{"compound": "In2ZrSiTe", "space_group": "P4/nmm", "method": "r2SCAN+rVV10", "net spin moment [Bohr magnetons per atom]": 0.00}
{"compound": "Re10VTiN6", "space_group": "P-6m2", "method": "DFT (r2SCAN)", "net spin moment [Bohr magnetons per atom]": 0.00}
{"compound": "Nb9O25As", "space_group": "I-4", "method": "DFT (r2SCAN)", "net spin moment [Bohr magnetons per atom]": 0.00}
{"compound": "ScZr2NbC2N2", "space_group": "R-3m", "method": "DFT (r2SCAN)", "net spin moment [Bohr magnetons per atom]": 0.00}